Calculated properties

| compound | system | theory | remark | result |
|---|---|---|---|---|
| •N≡Ga3 dangling bond with the N replaced by Se, near the interface of Si3N4 on polar-face GaN | interface 2 (Si3N4 on N-polar GaN(000-1)), 1.1 Å into the GaN | HISS | one site in one model; shallow levels aren't counted; the defect moves or rebonds away from this site; its depth differs with its charge | energetically favoured charge state with EF at the top of the GaN valence band 2 e; stable defect charge state at EF = EC of GaN 0.00 e |
| w-AlN | (Hf_{Al} + Mg_{Al}) complex, charge -1, spin 1/2, about Cs symmetry, nucleus: Al with 4 N at 1.89 to 1.93 Å, 2.98 Å from the atom with the most spin, mean of 2 alike | DD-PBE0 on HSE06 geometries | the isotropic part lacks core polarization | isotropic hyperfine parameter a for ²⁷Al 12.9 MHz; ²⁷Al anisotropic hyperfine constant b (A∥ = a + 2b) 8.01 MHz |